Simulation summary

With HISS, we obtain for Mg2Sc4Pd3Zn3 (Imm2) a density of states within about 0.4 eV of the Fermi level of 0.432 states/eV per atom.
Calculations on monoclinic CuAuNi$_{2}$ (No. 12) with HISS (remark: doubtful) yield a density of states within about 0.4 eV of the Fermi level of 0.203 states/eV per atom.